Sn$_{4}$SSe$_{6}$Te (Pm) was studied in LDA, where its mean density of states in a window of roughly ±0.4 eV centred on E$_{F}$ equals 0.221 states/eV per atom.
Within PBE, BaSrF$_{2}$Cl$_{2}$ (Imma) (uniaxial strain ∥ [001]: +1.5%) is found to have an electron effective mass m* of 0.59 m0.